optB88-vdW run on P4 Te3 in R-3m, No. 166 finished: V/N = 24.2 Å3/atom
SevenNet-0 (machine-learned potential) run on Ge1 Si1 Ta6 in Pm-3, No. 200, under biaxial strain of +0.5% in the (110) plane finished: V/N = 17.2 Å3/atom